Computed values

Compound & Symmetry & System & Method & Surface energy [J m-2] \\
\hline
ThRh$_{2}$Si$_{2}$ & I4/mmm & (100) surface plane, d$_{slab}$ = 8.1 Å & PET-MAD-S 1.6 (machine-learned potential) & 1.89 \\
C40 niobium disilicide & - & (0001) surface plane, d$_{slab}$ = 10.9 Å & PBEsol & 2.53 \\